When Na2CeCl6 (space group R-3) is calculated with HSE06, the calculated band gap is 3.30 eV.
When Pt5InAs (space group P4/mmm) is calculated with PBE, the volume is 16.8 Å³ per atom.
We ran HSE06 on KCrTe (space group P4/nmm) and found that its calculated band gap is 1.03 eV.
When Na3Co3Te2O12 (space group No. 2) is calculated with r2SCAN+rVV10, the formation energy is -1.40 eV per atom.
We ran r2SCAN with independent particles and HSE06's gap on LuMoO4(OH) (space group No. 14) (gap: HSE06, wavelength: 589, thickness: 500) and found that its spread of the onset of absorption between polarisations is 0.16 eV, its absorption coefficient at 589 nm is 0.00 per μm, its electronic permittivity by independent particles is 4.16 and its Abbe number is 29.7.
We ran r²SCAN on Mn4GeAs (space group No. 99) and found that its formation energy is -0.27 eV per atom.
We ran r²SCAN on NdRhSb (space group No. 189) (remark: 4f moments left out) and found that its magnetic moment is 0.00 μB per atom.
When CeB2C (space group Pmma) is calculated with r²SCAN, the bulk modulus is 165 GPa.